CoNi₃Si₈ (Pm3̄m, cubic), Ge replacing Si, 1 in every 16 substituted
functional: PBE
substitution energy: 0.6 eV

TaMoSe₄, As replacing Se (next to 1 Mo and 2 Ta) in a sheet, 1 in every 24 substituted
functional: MACE-MPA-0 (machine-learned potential)
substitution energy: 1.3 eV

ordered Ga₀.₂₅Sc₀.₇₅N (Pmm2, orthorhombic), Cd replacing Ga, 1 in every 4 substituted
functional: LDA
remark: doubtful: it includes the strain energy of another functional's geometry
substitution energy: 2.2 eV

rhombohedral potassium niobate (R3m, rhombohedral), Ta replacing Nb, 1 in every 7 substituted
functional: r2SCAN
remark: doubtful: it includes the strain energy of another functional's geometry
substitution energy: -1.2 eV